DFT results

Within r²SCAN+D3(BJ)-ATM, Na substituting for V (site 2 of 4) in SrV4O10 in P-1 (1 in 8) is found to have a computed largest energy gap near the Fermi level of 0.710 eV and a computed occupied-unoccupied gap of 0.597 eV.
The (100) surface of PdPtGe in P4/nmm (3.8 Å film) was studied in r²SCAN+SOC, where its workfunction equals 4.9 eV.
Within LDA, the (100) surface of MgO4S in I-4, no. 82 (5.2 Å thick) is found to have a CBM depth below vacuum of 2.8 eV.
AsFrH in C2/m, no. 12 was studied in r2SCAN, where its volume per atom equals 31 A^3/atom.
Within HSE06, a (001) film of Pt6Cu5Sb (about 12 Å thick (on the ordered crystal's own axes), with Ni for the outermost Cu) (remark: doubtful) is found to have a workfunction of 4.9 eV.
Within PBEsol, the (101) surface of B2Fe2Gd in I4/mmm, no. 139 (6.7 Å thick) is found to have an average nearest-neighbour interatomic distance of 2.078 Å, a film thickness measured between the outermost atomic centers of 5.099 Å and a shortest nearest-neighbor distance of 1.851 Å.
Within SCAN+rVV10, the (100) surface of HfMo2Ta6 in C2/m, no. 12 (9.8 Å thick) is found to have an electronic DOS in a window of about ±0.2 eV centered on the Fermi energy of 1.032 states/eV per atom.
A neutral Ga monovacancy in Ga2RhSc3 in P4/mmm, no. 123 (24-atom supercell, elemental reference states) was studied in HSE06 (remark: doubtful: it includes the strain energy of another functional's geometry), where its E_f equals 1.3 eV.
Within r2SCAN, a neutral Pt monovacancy (next to 6 Mg and 6 Pt) in MgPt2 in I41/amd, no. 141 (in the magnesium-rich limit, using a cell of 24 atoms) is found to have an E_f of 1.1 eV.
The (110) surface of AuSn4 in I41/a, no. 88 (6.6 Å thick) was studied in r2SCAN, where its surface energy σ equals 0.4 J/m².
Within PET-OMAD-S (machine-learned potential), a Nb substitutional on Zr in AlB2-type B2Zr in P6/mmm, no. 191 (on 1 of 8 sublattice sites) is found to have a substitution energy E_sub of 0.7 eV.
Within mBEEF, the (10-10) surface of B6MgSc2 in P6/mmm, no. 191 (9.3 Å thick) (remark: doubtful: it includes the strain energy of another functional's geometry) is found to have a surface energy σ of 2.9 J/m².
Within Stillinger-Weber (force field), Cd4HgS3Se2 in Imm2, no. 44 is found to have a G_VRH of 33.49 GPa, a Hill-averaged Young's modulus of 84.54 GPa, a Poisson's ratio (Voigt–Reuss–Hill average) of 0.262, an isotropic aggregate V_P of 4.240 km/s, an isotropic aggregate V_S of 2.408 km/s and a Θ_D (elastic) of 269.0 K.
A Pt substitutional on Ga in chalcopyrite CuGaTe2 in I-42d, no. 122 (on 1 of 8 sublattice sites) was studied in r2SCAN (remark: doubtful), where its substitution energy E_sub equals 1.2 eV.
Within SOGGA, the (100) surface of Ba2Bi2S5 in C2/m, no. 12 (11.8 Å thick) is found to have a CBM depth below vacuum of 2.5 eV.
The (010) surface of Mg2Zn2S3Te in Cm (4.0 Å film) was studied in HSE12, where its CBM depth below vacuum equals 2.7 eV.
Within PBEsol, the (11-20) surface of Cs5CuSb2 in R-3m, no. 166 (12.7 Å thick) is found to have a surface energy σ of 0.2 J/m².
Within vdW-DF-cx, AsSb3Sc6Se2 in C2/m, no. 12 (remark: doubtful: it includes the strain energy of another functional's geometry) is found to have an enthalpy of formation of -1.3 eV/atom.
SrAg2TeS in Cmcm was studied in LDA, where its directionally averaged hole effective mass (harmonic mean) equals 0.192 m_0.
Within PBEsol, a neutral Pt vacancy in PtPdCu6 in P4/mmm (32-atom cell, from the pure elements) is found to have an E_f of 2.0 eV.
Within LDA, a neutral Ga monovacancy (site 1 of 2) in Ga3Mg in I4/mmm, no. 139 (in the magnesium-rich limit, using a cell of 36 atoms) (remark: doubtful: it includes the strain energy of another functional's geometry) is found to have an E_f of 0.3 eV.
The (100) surface of LaPt2Zn2 in I4/mmm, no. 139 (6.0 Å thick) was studied in r²SCAN+SOC (remark: doubtful: it includes the strain energy of another functional's geometry), where its surface energy σ equals 1.3 J/m².
Hf2NZr in C2/m, no. 12 was studied in PBEsol, where its electronic DOS in a window of about ±0.4 eV centered on the Fermi energy equals 0.691 states/eV per atom.
The (110) surface of TaCo2Al in Fm-3m (6.2 Å film) was studied in HISS, where its computed E_g equals 0.0 eV.